{"formula": "C3H10Br3HgN", "sg": "#14", "xc": "r2SCAN+rVV10", "E(VB) − E(VB−1) [eV]": 0.03}
{"formula": "Ca5GeSi2", "sg": "#140", "xc": "DFT-r2SCAN", "reflectivity (450 nm) [%]": 49, "reflectivity (550 nm) [%]": 49, "reflectivity (633 nm) [%]": 42, "reflectivity (650 nm) [%]": 41}
{"formula": "manganese chromium vanadium telluride MnCr2VTe6", "sg": "#146", "xc": "r2SCAN+rVV10", "atomic volume [Å³ per atom]": 25.4}
{"formula": "barium zinc iron oxide Ba3ZnFe2O9", "sg": "#164", "xc": "r2SCAN+U", "ratio of absorption cross-section to particle volume for a small sphere suspended in water at wavelengths of 400 to 700 nm [μm²/μm³]": 18, "ratio of absorption cross-section to particle volume for a small sphere suspended in water at wavelengths of 700 to 1350 nm [μm²/μm³]": 16}
{"formula": "C20H10CoN12", "sg": "#2", "xc": "r2SCAN+rVV10", "d_NN(N–H) [Å]": 1.03, "d_NN(C–H) [Å]": 1.08, "d_NN(C–N) [Å]": 1.16, "shortest N–N bond length [Å]": 1.31, "shortest C–C bond length [Å]": 1.38, "d_NN(Co–N) [Å]": 2.05}
{"formula": "sinkankasite MnAl(HPO4)2(OH)·6H2O", "xc": "r2SCAN+U+rVV10", "d_NN(H–O) [Å]": 0.97, "d_NN(P–O) [Å]": 1.52, "d_NN(Al–O) [Å]": 1.85, "d_NN(Mn–O) [Å]": 2.12}
{"formula": "Sc-Zr-Pt compound ScZrPt6", "sg": "#123", "xc": "DFT-r2SCAN", "atomic volume [Å³ per atom]": 16.0}
{"formula": "EuRu(PO4)2", "sg": "#12", "xc": "DFT-r2SCAN", "EFG V_zz (Ru) [×10²¹ V/m²]": -13.6, "quadrupole asymmetry parameter for ruthenium": 0.07, "magnitude of C_Q(Ru) [MHz]": 152, "highest-frequency Ru NQR line [MHz]": 45.5, "EFG V_zz (P) [×10²¹ V/m²]": -1.89, "quadrupole asymmetry parameter for phosphorus": 0.01}
{"formula": "cobalt manganese chromium oxide Co3Mn2Cr3O16", "sg": "#8", "xc": "r2SCAN+U shifted to the HSE06 gap", "refractive index (589 nm, 25° from c)": 3.02, "refractive index for 589 nm light polarised parallel to the b-axis": 3.23, "refractive index at 589 nm for light polarized at 25° to a": 3.34}
{"formula": "rubidium bismuth indium sulfide Rb3Bi2InS6", "sg": "#12", "xc": "r2SCAN shifted to the HSE06 gap with spin–orbit coupling", "refractive index n (λ → ∞)": 2.66, "ε_∞": 7.10, "RI at 589 nm": 3.09, "long-wavelength Δn": 0.259, "optical anisotropy Δn (589 nm)": 0.448, "direct absorption onset at α = 1 μm⁻¹ [eV]": 2.31}
{"formula": "europium copper phosphide EuCu6P2", "sg": "#123", "xc": "DFT-r2SCAN", "barycentre of the filled part of the P 3p band referenced to the Fermi energy [eV]": -3.96}
{"formula": "BaGe", "sg": "I41/amd", "xc": "DFT-r2SCAN", "calculated band-gap energy [eV]": 0.00}